{"formula": "Cr2Ag2SiS6", "sg": "C2/m", "xc": "r²SCAN", "enthalpy of formation [eV/atom]": -0.71}
{"formula": "AuPt2Pd4", "sg": "C2/m", "xc": "r²SCAN", "volume [Å3/atom]": 15.4}